SrZnIn (space group P6$_3$/mmc, hexagonal) by r2SCAN meta-GGA -> hyperbolic window width ΔE 0.00 eV, chroma C* 24, color coordinate L* 80, red–green coordinate a* 2, b* color value (+ yellow, − blue) 24, lowest of the three principal plasma energies 3.97 eV
TiGa$_2$ (space group I4$_1$/amd, tetragonal) by r2SCAN+rVV10 -> hyperbolic window width ΔE 0.00 eV, chroma C* 3, color coordinate L* 77, red–green coordinate a* 1, b* color value (+ yellow, − blue) 3, lowest of the three principal plasma energies 2.96 eV
Y2Pt2Pb (space group P4/mbm) by r2SCAN meta-GGA -> hyperbolic window width ΔE 0.00 eV, chroma C* 5, color coordinate L* 80, red–green coordinate a* -3, b* color value (+ yellow, − blue) 3, lowest of the three principal plasma energies 4.00 eV
Mg$_2$PdCd (space group Fm$\bar{3}$m, cubic) by r2SCAN meta-GGA -> hyperbolic window width ΔE 0.00 eV, chroma C* 9, color coordinate L* 88, red–green coordinate a* -8, b* color value (+ yellow, − blue) -3, lowest of the three principal plasma energies 8.05 eV
Mg$_5$CuHg$_3$ (space group P6$_3$/mcm, hexagonal) by r2SCAN meta-GGA -> hyperbolic window width ΔE 0.00 eV, chroma C* 0.00, color coordinate L* 92, red–green coordinate a* 0.00, b* color value (+ yellow, − blue) 0.00, lowest of the three principal plasma energies 6.08 eV
ScPtZn (space group Pnma, orthorhombic) by r2SCAN+rVV10 -> hyperbolic window width ΔE 0.00 eV, chroma C* 4, color coordinate L* 79, red–green coordinate a* -1, b* color value (+ yellow, − blue) 4, lowest of the three principal plasma energies 2.70 eV
CaMgC$_3$P (space group R$\bar{3}$m, rhombohedral) by r2SCAN+rVV10 -> hyperbolic window width ΔE 0.42 eV, chroma C* 10, color coordinate L* 44, red–green coordinate a* 9, b* color value (+ yellow, − blue) -4, lowest of the three principal plasma energies 1.12 eV
PdAsSe (space group P2$_1$3, cubic) by r2SCAN meta-GGA -> hyperbolic window width ΔE 0.00 eV, chroma C* 3, color coordinate L* 72, red–green coordinate a* 1, b* color value (+ yellow, − blue) -3, lowest of the three principal plasma energies 3.56 eV